Compound & Symmetry & Theory & Remark & Magnetic moment [μB per atom] \\
\hline
Pd$_3$S$_2$ & R32 & r2SCAN+rVV10 & - & 0.00 \\
NiGeSb & P2$_1$/c & r2SCAN+rVV10 & - & 0.00 \\
Sc$_3$Se$_4$ & C2/m & r2SCAN+rVV10 & - & 0.00 \\
Y$_2$N & P$\bar{3}$m1 & r2SCAN & - & 0.00 \\
InBa$_3$N & C2/m & r2SCAN+rVV10 & - & 0.00 \\
InLa$_2$O$_2$ & I4/mmm & PBEsol & the magnetic order is undecided & 0.00 \\
Co$_{16}$MoTi$_7$Ge$_8$ & Fm$\bar{3}$m & r2SCAN & - & 0.56 \\
LaGa & C2/m & r2SCAN+rVV10 & - & 0.00 \\
In$_2$BeSiN$_4$ & I$\bar{4}$ & r2SCAN & - & 0.00 \\
Bi$_6$Tl$_2$Ca$_5$ & Pbam & r2SCAN+rVV10 & - & 0.00 \\
BiAsTeSe$_2$ & R3m & rev-vdW-DF2 & - & 0.00 \\
Pd$_5$AgSe$_8$ & F$\bar{4}$3m & r2SCAN & - & 0.00 \\
KCuO2 & Cmcm & HSE06 & - & 0.00 \\
Mg$_3$Ca$_4$ & I4/mmm & r2SCAN & - & 0.00 \\
U3Zr5N8 & R-3m & r2SCAN & the magnetic order is undecided & 0.32 \\
Ca2Fe7O11 & C2/m & r2SCAN+rVV10 & - & 0.00 \\
CuGe$_{53}$ & F$\bar{4}$3m & r2SCAN & - & 0.00 \\
CoMo$_{11}$Si$_{24}$ & P1 & r2SCANh & - & 0.00 \\
Ta$_2$Mg$_3$O$_8$ & C2/c & HSE06 & - & 0.00 \\
Be$_5$Pt & F$\bar{4}$3m & r2SCAN & - & 0.00 \\
SrNb2O4 & Pbcm & r2SCAN & - & 0.00 \\
SnPdSe$_2$ & Pmn2$_1$ & r2SCAN & - & 0.00 \\
ReCu63 & Fm-3m & r2SCAN & - & 0.00 \\
Cs2Ag2ZrTe4 & C222 & r2SCAN+rVV10 & - & 0.00 \\